DFT results

CuCoAl₂ [P4/mmm] by SevenNet-l3i5 (machine-learned potential) -> bulk modulus 168 GPa
NaCl-type BaO by PBEsol -> bulk modulus 78 GPa [lab value: bulk modulus 68.5 GPa]
Fe₂Al₂Si [P3̄m1] by r2SCAN -> bulk modulus 173 GPa
MnIr₇ [I4/mmm] by SevenNet-l3i5 (machine-learned potential) -> bulk modulus 334 GPa
CsAgBr₂ [P4/nmm] by r2SCAN -> bulk modulus 18 GPa
Ca₂TaIr₄Si₃ [P4̄m2] by HSE06 -> bulk modulus 163 GPa
Fr₃HBr₂ [P3̄m1], in the Fr₃HCl₂ lattice by r2SCAN -> bulk modulus 15 GPa
Ta₄VTi₅ [P4/mmm] by MACE-MPA-0 (machine-learned potential) -> bulk modulus 134 GPa
KMgCl3 [Pm-3m] by HSE06 -> bulk modulus 34 GPa
MgCd₅Se₂Te₄ [P3m1] by PBEsol -> bulk modulus 44 GPa
La₆As₂P₃Te [C2/m] by MACE-MPA-0 (machine-learned potential) -> bulk modulus 66 GPa
LiZrRhSi [F-43m] by r2SCAN -> bulk modulus 153 GPa